Computed values

We ran r2SCAN molecular dynamics on one impact of a neutral 25 eV Ar atom on β-Si3N4(0001) with OH and NH coverages of 6.0 and 6.0 nm⁻² (normal incidence, aimed 0.1 Å from the highest Si atom, on a line passing 0.96 Å from O 1.2 Å above the top and 1.84 Å from H 1.1 Å above the top, slab at 0 K, depth measured below the host's highest atom, negative above it) (remark: the total energy wasn't well conserved; one trajectory, not a mean) and found that its kinetic energy of the slab (at 1.2 fs) is 0.00 eV, its kinetic energy of the slab (at 7.1 fs) is 0.00 eV, its kinetic energy of the slab (at 13 fs) is 0.06 eV, its kinetic energy of the slab (at 19.1 fs) is 1.60 eV, its kinetic energy of the slab (at 20.3 fs) is 2.57 eV and its kinetic energy of the slab (at 27.1 fs) is 8.10 eV.
When one impact of a neutral 50 eV Ar atom on hydroxylated monoclinic HfO2(001), with 7.6 bridging OH per nm², after adding 7.6 HF per nm² (incident along the normal, aimed at a point 0.1 Å from the highest Hf atom, on a line that passes 0.70 Å from F at the top and 1.99 Å from H at the top, slab at 0 K, depths below the host's highest atom, negative above it) is calculated with r2SCAN molecular dynamics (remark: the total energy wasn't well conserved; one trajectory, not a mean), the kinetic energy of the slab (at 0.8 fs) is 0.00 eV, the kinetic energy of the slab (at 5 fs) is 0.00 eV, the kinetic energy of the slab (at 9.2 fs) is 0.04 eV, the kinetic energy of the slab (at 13.4 fs) is 1.64 eV, the kinetic energy of the slab (at 16.1 fs) is 7.07 eV and the kinetic energy of the slab (at 19.1 fs) is 16.51 eV.
When one impact of a neutral 25 eV Cl atom on bare Si(100) p(2x2) slab with tilted dimers (normally incident, aimed 1.79 Å from a top-layer Si atom and 0.84 Å from one 1.4 Å deep, substrate temperature 0 K, depths relative to the highest substrate atom, negative above it) is calculated with r2SCAN molecular dynamics (remark: one trajectory, not a mean), the kinetic energy of the slab (at 0.8 fs) is 0.00 eV, the kinetic energy of the slab (at 6.1 fs) is 0.00 eV, the kinetic energy of the slab (at 11.3 fs) is 0.02 eV, the kinetic energy of the slab (at 16.5 fs) is 0.06 eV, the kinetic energy of the slab (at 21.6 fs) is 0.10 eV and the kinetic energy of the slab (at 27.2 fs) is 1.03 eV.
We ran r2SCAN molecular dynamics on one impact of a neutral 25 eV Ar atom on Si-CH3-capped amorphous SiO2 with 4.1 groups per nm² (normal-incidence trajectory, lateral offset 1.54 Å from O (3.2 Å below top) and 1.40 Å from O (5.8 Å below top), T = 0 K, depths from the top host atom (positive into the slab)) (remark: the total energy wasn't well conserved; one trajectory, not a mean; a learned potential made the glass) and found that its kinetic energy of the slab (at 36.7 fs) is 0.06 eV, its kinetic energy of the slab (at 42.9 fs) is 0.78 eV, its kinetic energy of the slab (at 72.2 fs) is 7.12 eV, its kinetic energy of the slab (at 106.7 fs) is 8.10 eV, its kinetic energy of the slab (at 243.2 fs) is 6.72 eV and its kinetic energy of the slab (at 340.7 fs) is 5.51 eV.
We ran r2SCAN molecular dynamics on one impact of a neutral 50 eV Ar atom on non-crystalline Al2O3 with F, in reconstructed form (impinging along the normal 0.1 Å from the top atom (F), path 0.07 Å from F raised 1.3 Å above the top and 0.98 Å from Al at the top, 0 K substrate, depth positive below the host's top atom, negative above) (remark: one trajectory, not a mean; a learned potential made the glass) and found that its kinetic energy of the slab (at 374.7 fs) is 10.49 eV.
When one impact of a neutral 25 eV Ar atom on Mo(110), with half a layer of O in threefold hollows (2×1) (incident along the normal, aimed at a point 0.1 Å from the middle of the widest gap between the top atoms, on a line that passes 1.57 Å from Mo 0.1 Å below the top and 1.60 Å from Mo 0.1 Å below the top, slab at 0 K, depths below the host's highest atom, negative above it) is calculated with r2SCAN molecular dynamics (remark: one trajectory, not a mean), the kinetic energy of the slab (at 233 fs) is 11.01 eV and the kinetic energy of the slab (at 359 fs) is 6.11 eV.
We ran r2SCAN molecular dynamics on one impact of a neutral 15 eV Ar atom on bare Ge(100) p(2x2) slab with tilted dimers (normal incidence, aimed 0.1 Å from the topmost Ge atom, impact parameters 0.10 Å to top-layer Ge and 1.87 Å to Ge lying 1.6 Å below the top, slab temperature 0 K, depth measured from the topmost host atom (negative above it)) (remark: one trajectory, not a mean) and found that its kinetic energy of the slab (at 1.3 fs) is 0.00 eV, its kinetic energy of the slab (at 8.9 fs) is 0.00 eV, its kinetic energy of the slab (at 16.7 fs) is 0.01 eV, its kinetic energy of the slab (at 24.8 fs) is 0.17 eV, its kinetic energy of the slab (at 33 fs) is 3.06 eV and its kinetic energy of the slab (at 46.9 fs) is 11.77 eV.
When one impact of a neutral 50 eV Ar atom on bare MgO(100) (incident along the normal, aimed at a point 0.1 Å from the highest atom, which is O, on a line that passes 0.09 Å from O at the top and 0.10 Å from Mg 2.1 Å below the top, slab at 0 K, depths below the host's highest atom, negative above it) is calculated with r2SCAN molecular dynamics (remark: one trajectory, not a mean), the kinetic energy of the slab (at 0.8 fs) is 0.00 eV, the kinetic energy of the slab (at 5 fs) is 0.00 eV, the kinetic energy of the slab (at 9.2 fs) is 0.02 eV, the kinetic energy of the slab (at 13.5 fs) is 0.80 eV, the kinetic energy of the slab (at 18.6 fs) is 9.52 eV and the kinetic energy of the slab (at 27.3 fs) is 21.49 eV.
When one impact of a neutral 35 eV Ar atom on pristine Ru(0001) (normal incidence, aimed 0.1 Å from the topmost Ru atom, impact parameters 0.10 Å to top-layer Ru and 1.48 Å to Ru lying 2.0 Å below the top, slab temperature 0 K, depth measured from the topmost host atom (negative above it)) is calculated with r2SCAN molecular dynamics (remark: one trajectory, not a mean), the kinetic energy of the slab (at 1 fs) is 0.00 eV, the kinetic energy of the slab (at 6 fs) is 0.00 eV, the kinetic energy of the slab (at 11 fs) is 0.00 eV, the kinetic energy of the slab (at 16 fs) is 0.00 eV, the kinetic energy of the slab (at 21.4 fs) is 0.62 eV and the kinetic energy of the slab (at 25.1 fs) is 7.99 eV.
We ran r2SCAN molecular dynamics on one impact of a neutral 15 eV Ar atom on monolayer hexagonal BN (h-BN), freestanding (at normal incidence onto a 0 K slab, trajectory passing 0.71 Å from B and 0.73 Å from N, both at the top, depths measured from the host's highest atom, positive downward, negative above) (remark: one trajectory, not a mean) and found that its kinetic energy of the slab (at 1.3 fs) is 0.00 eV, its kinetic energy of the slab (at 8.9 fs) is 0.00 eV, its kinetic energy of the slab (at 16.6 fs) is 0.07 eV, its kinetic energy of the slab (at 26.4 fs) is 2.37 eV, its kinetic energy of the slab (at 28.2 fs) is 3.39 eV and its kinetic energy of the slab (at 65.7 fs) is 8.23 eV.
When one impact of a neutral 50 eV Ar atom on pristine W(110) (target at 0 K, bombarded at normal incidence, line of incidence 1.57 and 1.69 Å from two W atoms in the top surface plane, depth zero at the highest host atom, negative on the vacuum side) is calculated with r2SCAN molecular dynamics (remark: one trajectory, not a mean), the kinetic energy of the slab (at 0.8 fs) is 0.00 eV, the kinetic energy of the slab (at 5 fs) is 0.00 eV, the kinetic energy of the slab (at 9.2 fs) is 0.00 eV, the kinetic energy of the slab (at 13.4 fs) is 0.00 eV, the kinetic energy of the slab (at 17.7 fs) is 0.02 eV and the kinetic energy of the slab (at 22.4 fs) is 0.41 eV.
When one impact of a neutral 50 eV Ar atom on clean TiN(100) (θ = 0°, impact parameters 1.08 Å to the topmost N and 1.12 Å to Ti 0.2 Å below the top, T = 0 K, depth z positive into the slab from the highest host atom, z < 0 above it) is calculated with r2SCAN molecular dynamics (remark: one trajectory, not a mean), the kinetic energy of the slab (at 0.8 fs) is 0.00 eV, the kinetic energy of the slab (at 5 fs) is 0.00 eV, the kinetic energy of the slab (at 9.2 fs) is 0.00 eV, the kinetic energy of the slab (at 13.4 fs) is 0.03 eV, the kinetic energy of the slab (at 17.8 fs) is 0.60 eV and the kinetic energy of the slab (at 22.9 fs) is 6.04 eV.
When one impact of a neutral 15 eV Ar atom on clean Si0.5Ge0.5(100)-p(2×2) surface with buckled dimers (normally incident, aimed 0.80 Å from a top-layer Ge atom and 1.81 Å from one 1.5 Å deep, substrate temperature 0 K, depths relative to the highest substrate atom, negative above it) is calculated with r2SCAN molecular dynamics (remark: one trajectory, not a mean), the kinetic energy of the slab (at 1.3 fs) is 0.00 eV, the kinetic energy of the slab (at 8.9 fs) is 0.00 eV, the kinetic energy of the slab (at 16.7 fs) is 0.01 eV, the kinetic energy of the slab (at 24.8 fs) is 0.15 eV, the kinetic energy of the slab (at 34.8 fs) is 2.96 eV and the kinetic energy of the slab (at 37.2 fs) is 4.49 eV.